r²SCAN run on Sc3Co2RuSn3 [P-62m] finished: magnitude of the Co quadrupole coupling constant = 61.7 MHz, highest Co NQR frequency = 13.0 MHz, V_zz(Ru) = 17.4 ×10²¹ V/m², EFG asymmetry parameter η at the Ru site = 0.03, magnitude of the Ru quadrupole coupling constant = 193 MHz, highest Ru NQR frequency = 57.9 MHz
r²SCAN run on Ba2Au6ZnAl [R-3m] finished: imaginary part of the dielectric constant due to interband transitions at 3 eV = 5.9, imaginary part of the dielectric constant due to interband transitions at 5 eV = 4.8